## tetragonal Sr$_{2}$VInAl$_{2}$S$_{8}$ (P$\bar{4}$2m, No. 111)
hybrid DFT (HSE06) results
B$_{0}$: 35 GPa

## trigonal MgYRh$_{2}$Sn$_{2}$ (P$\bar{3}$m1, No. 164)
DFT (r2SCAN) results
average volume per atom: 20.1 Å3/atom

## monoclinic CsAlS$_{2}$ (C2/c, No. 15), uniaxial strain ∥ [010]: -1.5%
DFT-PBEsol results
harmonic mean of the directional hole effective masses: 1.880 m0
E(ε) − E(0): 0.457 meV/atom
longitudinal stress in uniaxial tension (+) or compression (−): -0.296 GPa

## trigonal Ti$_{3}$Pt$_{2}$NiGe$_{3}$ (P3m1, No. 156)
hybrid DFT (HSE06) results
theoretical E$_{gap}$: 1.20 eV

## monoclinic NbWAl$_{6}$ (C2/m, No. 12)
MACE-MPA-0 (machine-learned potential) results
ΔE$_{f}$: -0.31 eV atom⁻¹

## chalcopyrite magnesium silicon arsenide (I$\bar{4}$2d, No. 122), -1.5% biaxial strain parallel to (100)
SevenNet-0 (machine-learned potential) results
average volume per atom: 23.8 Å3/atom

## orthorhombic Ta$_{2}$CoIrGe$_{2}$ (Pmc2$_{1}$, No. 26), +1.2% biaxial strain parallel to (100)
DFT-PBEsol results
E(ε) − E(0): 4.160 meV/atom
average in-plane stress (tensile positive): 3.875 GPa

## H-type lanthanum pyrosilicate (P$\bar{1}$, No. 2), uniaxial strain ∥ [010]: -0.75%
DFT-PBEsol results
ε$_{s}$: 14.9

## orthorhombic Nb$_{6}$V$_{5}$Ni (Immm, No. 71)
DFT-PBEsol results
lowest optical phonon frequency at Γ (imaginary shown as negative): 110.2 cm^-1

## C14H14N4O4 (P-1), at 4 GPa
GLLB-SC results
conduction-band effective mass: 2.26 m0

## orthorhombic MoCoGe (Pnma, No. 62), in the NbCoGe lattice
DFT (r2SCAN) results
theoretical E$_{gap}$: 0.00 eV

## cubic Sc$_{2}$GeSe$_{4}$ (Fd$\bar{3}$m, No. 227)
hybrid DFT (HSE06) results
theoretical E$_{gap}$: 1.38 eV